First-principles data

r2SCAN+rVV10 predicts that the reaction O-SiH2(SiH3)* + NH3 → O-SiH2(NH2)* + SiH4 (co-reactant's ligand exchange; following O-H* + Si3H8 → O-SiH2(SiH3)* + SiH4; the grafted Si is bonded to one O of the surface) on α-cristobalite SiO2(101) with 4.9 single silanols per nm² (1.63 nm² cell) has a highest occupied level of the slab (after the step, with any gaseous product gone, relative to vacuum) of -6.45 eV, a lowest unoccupied level of the slab (after the step, with any gaseous product gone, relative to vacuum) of -1.46 eV and a change in the cell's outward dipole (after the step, with any gaseous product gone, from the surface before the step) of 0.09 e Å.